At the HSE06 (partly with r2SCAN force constants) + T-matrix and Boltzmann transport level, interstitial nickel (Ni<sub>i</sub>) in bixbyite indium sesquioxide in Ia-3 (q = +4, without phonon-carrier scattering) (remark: the same calculation in r2SCAN missed its lab check on dopants that give free carriers; the defect's scattering is probably a little low; rough, as it's largely extrapolated to long waves) shows a lattice thermal conductivity at 300 K (1e21 defects/cm³) of 3.57 W/(m K).
At the r2SCAN + T-matrix and Boltzmann transport level, molybdenum substituting for boron (Mo<sub>B</sub>) in zinc-blende boron arsenide (neutral charge state, 1 unpaired electron, defect concentration 1 × 10²⁰ cm⁻³) (remark: this method missed its lab check; leaves out scattering by the defect's spin or reorientation; rough, as its electronic state depends on the k-points) shows a lattice thermal conductivity at 300 K (with only the defect's mass change) of 171 W/(m K) and a lattice thermal conductivity at 300 K (with only the defect's force-constant change) of 142 W/(m K).
According to PBEsol (partly with r2SCAN force constants) + T-matrix and Boltzmann transport, bismuth at a substitutional site (Bi<sub>C</sub>) in diamond (carbon) (neutral charge state, 1 unpaired electron, defect concentration 1 × 10²⁰ cm⁻³) (remark: the same calculation in r2SCAN missed its lab check; leaves out scattering by the defect's spin or reorientation; from a small supercell, whose images affect the defect strongly) has a lattice thermal conductivity at 300 K (with only the defect's mass change) of 488 W/(m K) and a lattice thermal conductivity at 300 K (with only the defect's force-constant change) of 602 W/(m K).
According to PBEsol (partly with r2SCAN force constants) + T-matrix and Boltzmann transport, vanadium substituting for gallium in ZnInGaO<sub>4</sub> (indium gallium zinc oxide) in R3m (modeled as ordered, q = +2 defects at 1E20/cm³, no phonon scattering by electrons or holes) (remark: the same calculation in r2SCAN missed its lab check on dopants that give free carriers; the defect's scattering is probably a little low; the real, disordered material conducts heat much less well) has a lattice thermal conductivity at 300 K (along c) of 15.8 W/(m K).
At the r2SCAN + T-matrix and Boltzmann transport level, rhodium substituting for carbon (Rh<sub>C</sub>) in 4H-silicon carbide (4H phase, Rh displaced from the quasi-cubic C site on relaxation, -1 charge state, 1×10²⁰ defects per cm³, without phonon-electron scattering, isotropic average) (remark: this method missed its lab check on dopants that give free carriers) shows a lattice thermal conductivity at 300 K (with only the defect's mass change) of 167 W/(m K).
According to HSE06 (partly with r2SCAN force constants) + T-matrix and Boltzmann transport, interstitial silicon (Si<sub>i</sub>) in cubic boron nitride (defects of charge +2 at 1 × 10²⁰ cm⁻³, no scattering by free electrons or holes) (remark: the same calculation in r2SCAN missed its lab check on dopants that give free carriers; the defect's scattering is probably a little low; from a small supercell, whose images affect the defect strongly) has a lattice thermal conductivity at 300 K (free paths limited by boundaries to 20 nm) of 48.9 W/(m K), a lattice thermal conductivity at 300 K (free paths limited by boundaries to 100 nm) of 99.2 W/(m K) and a lattice thermal conductivity at 300 K (free paths limited by boundaries to 1000 nm) of 144 W/(m K).
At the PBEsol (partly with r2SCAN force constants) + T-matrix and Boltzmann transport level, cobalt substituting for aluminum (Co<sub>Al</sub>) in zinc-blende aluminum antimonide (defect charge -1, spin moment 3 μ<sub>B</sub>, concentration 1·10²⁰ cm⁻³, neglecting scattering by free electrons and holes) (remark: the same calculation in r2SCAN missed its lab check on dopants that give free carriers; leaves out scattering by the defect's spin or reorientation) shows a lattice thermal conductivity at 300 K (with only the defect's mass change) of 37.0 W/(m K).
At the HSE06 (partly with r2SCAN force constants) + T-matrix and Boltzmann transport level, interstitial F in zinc-blende AlAs in F-43m (charge -1, no free-carrier scattering) (remark: the same calculation in r2SCAN missed its lab check on dopants that give free carriers; the defect's scattering is probably a little low) shows a lattice thermal conductivity at 300 K (1e17 defects/cm³) of 99.9 W/(m K), a lattice thermal conductivity at 300 K (1e18 defects/cm³) of 97.9 W/(m K), a lattice thermal conductivity at 300 K (1e19 defects/cm³) of 83.1 W/(m K), a lattice thermal conductivity at 300 K (1e20 defects/cm³) of 44.4 W/(m K) and a lattice thermal conductivity at 300 K (1e21 defects/cm³) of 16.9 W/(m K).